{"formula": "Sc3Zn9Al2", "sg": "Immm", "xc": "r2SCAN", "L* value": 79, "CIE a*": 0.00, "colour coordinate b*": 4, "chroma C*": 4}
{"formula": "Sr2FeGe2O7", "sg": "P2_12_12", "xc": "r2SCAN+U shifted to the HSE06 gap", "n∞": 1.75, "electronic dielectric constant": 3.08, "589 nm refractive index": 1.79, "double refraction at long wavelengths": 0.034, "birefringence Δn at 589 nm": 0.030, "direct absorption onset at α = 1 μm⁻¹ [eV]": 3.87}
{"formula": "LiAg2YBr6", "sg": "R-3", "xc": "r2SCAN+rVV10", "calculated energy gap [eV]": 3.40}
{"formula": "La2RhPt4Ga3", "sg": "P-4m2", "xc": "r2SCAN", "unscreened free-electron (Drude) plasma energy [eV]": 3.03, "minimum principal-axis bare plasma energy ħω_p,min [eV]": 2.48, "lowest volume plasmon energy Ep [eV]": 13.23, "plasmonic quality factor −ε1/ε2 at 633 nm": 0.21, "αs (opaque sample) [%]": 41, "visible light transmittance of a 10 nm film [%]": 27}
{"formula": "TiV2Mo5", "sg": "I4/mmm", "xc": "r2SCAN", "second-order elastic constant C11 [GPa]": 387, "second-order elastic constant C12 [GPa]": 159, "second-order elastic constant C13 [GPa]": 159, "second-order elastic constant C33 [GPa]": 384, "second-order elastic constant C44 [GPa]": 47.0, "second-order elastic constant C66 [GPa]": 49.6}
{"formula": "C2H7N3O3", "sg": "Pna2_1", "xc": "r2SCAN+rVV10 shifted to the HSE06 gap", "n∞": 1.75, "electronic dielectric constant": 3.07, "589 nm refractive index": 1.81, "double refraction at long wavelengths": 0.434, "birefringence Δn at 589 nm": 0.520, "V-number": 17}
{"formula": "K3LiV2F9", "sg": "C2/m", "xc": "r2SCAN+U", "cell volume per atom [Å3/atom]": 13.1}
{"formula": "ordered Cs1.5K0.5O3", "sg": "R-3c", "xc": "r2SCAN", "average net Bader charge per Cs atom [e]": 0.85, "average net Bader charge per K atom [e]": 0.86, "average net Bader charge per O atom [e]": -0.57}